First-principles data

hexagonal GdPt₆Si₃ (P6₃/m) by r2SCAN -> volume per atom 16 Å3/atom
NiF3 (P21/c) by r2SCAN+U -> volume per atom 11 Å3/atom
orthorhombic MgRhSi (Pnma) by r2SCAN -> volume per atom 15 Å3/atom
Zr3Nb2Si3C (P63/mcm) by PBE -> volume per atom 16 Å3/atom
rhombohedral Th₄VS₅ (R-3m) by r2SCAN -> volume per atom 22 Å3/atom
orthorhombic Cs₂CdHfS₄ (Fddd) by PBE -> volume per atom 36 Å3/atom
rhombohedral Ti₃Nb₃Sn₂ (R32) by PBE -> volume per atom 18 Å3/atom
hexagonal IrBeAl (P-62m) by PBE -> volume per atom 13 Å3/atom
cubic LiLaSb (F-43m) by r2SCAN -> volume per atom 26 Å3/atom
monoclinic Lu₂NCl₃ (P2₁/m) by HSE06 -> volume per atom 22 Å3/atom
rhombohedral Ni₂FeS₃ (R-3) by r2SCAN -> volume per atom 14 Å3/atom
cubic Mg₂CoH₇ (Fm-3m) by r2SCAN -> volume per atom 7 Å3/atom